Calculated properties

PBEsol gives Ge4SnSiN8 (#160) an electron effective mass of 0.41 electron masses. r2SCAN+D3(BJ) gives Mg2Ga2S2Se3 (P-3m1) an electron effective mass of 0.17 electron masses. optPBE-vdW predicts that Zn5TeS2Se2 (#1) has an electron effective mass of 0.11 electron masses. r²SCAN predicts that CdZnSi2As4 (#82) has an electron effective mass of 0.10 electron masses. r²SCAN gives CaAu2GeS2Se2 (#5) an electron effective mass of 0.33 electron masses. r²SCAN gives CdSnO3 (#161) an electron effective mass of 0.19 electron masses. PBEsol gives BaReF6 (#166) an electron effective mass of 3.72 electron masses. AM05 gives KRbAg2O4 (#38) an electron effective mass of 1.39 electron masses.